Calculated properties

## Ba3Al3As5 (space group R-3c), Co_Al, 18e Wyckoff site, (x, y, z) = (0.27, 0, 0.25)
r²SCAN+rVV10 with HSE06 band edges results
emission linewidth at 300 K for hole capture by the -2 charge state: 0.31 eV

## shandite-type Co3Sn2S2, neutral Vac_Co, cobalt-rich environment
r2SCAN results
defect formation energy without geometry optimisation: 1.03 eV
ΔM_net: -2.8 Bohr magnetons

## Ru5Si3 (space group Pbam), neutral Vac_Ru, 4g site at (0.16, 0.27, 0), under Ru-rich conditions
r2SCAN results
defect formation energy without geometry optimisation: 1.68 eV
ΔM_net: 0.0 Bohr magnetons

## Y3IrO6 (space group R-3), F_O, 18f lattice site located at 0.04, 0.21, 0.4
HSE06 results
(+/0) charge transition level above the VBM: 1.76 eV
(+/0) charge transition level below the CBM: 2.09 eV
(0/-) charge transition level above the VBM: 2.19 eV
(0/-) charge transition level below the CBM: 1.66 eV

## K2Na(NH2)3 (space group P4_2/m), (100) facet, outermost layer 2 H, subsurface 2 H, 2 N, 2 H, NaN (out of NaNH2) and 4 K and, on the other side, outermost layer Na, subsurface 2 H (out of NaNH2), 2 H, 3 N, 2 H and 4 K
r2SCAN results
mean surface energy γ: 0.28 J m⁻²
occupied surface-state energy relative to the VBM: 0.63 eV
average of the principal surface stresses (mean of both faces, tension positive): 0.0 N/m

## BaAl4S7 (space group Pmn2_1), Cl_S, Wyckoff position 2a (0, 0.86, 0.52)
r²SCAN with HSE06 band edges results
remark: further charges may be stable
ZPL for capture of a valence-band hole (initial charge state -1): 3.55 eV
E_rel (h⁺ capture at q = -1): 1.53 eV
peak photon energy emitted if hole capture by the -1 charge state is radiative: 2.02 eV
emission linewidth at 300 K for hole capture by the -1 charge state: 0.71 eV

## Ag2GaAlTe4 (space group I-4), Ga_Ag, Wyckoff position 2a (0, 0, 0)
HSE06 results
remark: further charges may be stable
(2+/0) charge transition level above the VBM: 0.72 eV
(2+/0) charge transition level below the CBM: 0.92 eV

## Ba3In2O6 (space group I4/mmm), neutral O vacancy, site 8g at 0 0.5 0.08, O-rich
r2SCAN results
defect formation energy without geometry optimisation: 4.02 eV
ΔM_net: 0.0 Bohr magnetons

## Sr2CoAuN (space group P4/mmm), (001) surface, ending in half a plane of CoAu over Sr2N
r2SCAN results
azimuthally averaged tensile surface stress: 0.9 N/m

## Bi2S6O21 (space group P-1), Li_i, optimal growth conditions for forming the defect
r²SCAN+rVV10 with HSE06 band edges results
formation energy at the VBM for charge state +1: -2.24 eV
formation energy at the VBM for charge state 0: 2.56 eV

## Pb4La2O7 (space group P-1)
HSE06 results
calculated Eg (monolayer): 3.56 eV

## YbFe2Ge2 (space group I4/mmm), (101) facet, outermost layer Yb, subsurface Fe
r2SCAN results
work function Φ: 2.59 eV

## spinel manganese gallate, (110) facet, outermost layer a half-occupied layer of Ga, subsurface O
r²SCAN+U results
outward relaxation of surface Ga atoms relative to the slab center: -0.05 Å

## HgIn4As4Se (space group R3m), Se_As, 3a site (0, 0, 0.05), most favorable growth conditions for the defect
r²SCAN+rVV10 with HSE06 band edges results
remark: Its formation energy is below zero at every Fermi level, so either the crystal takes up this defect in bulk, or a competing phase that would limit it isn't listed
formation energy with the Fermi level at midgap: -0.36 eV

## Cs3PuO4(OH)2·3H2O (space group C2/c), (111) facet, outermost layer H (out of OH), subsurface O (out of OH), H (out of OH), CsH, H, O (out of OH) and H
r2SCAN results
surface energy: 0.28 J m⁻²

## Al4SnO7 (space group Pmn21), Si on Al's site, site 4b at 0.12 0.17 0
HSE06 results
(+/0) charge transition level above the VBM: 3.88 eV
(+/0) charge transition level below the CBM: 0.78 eV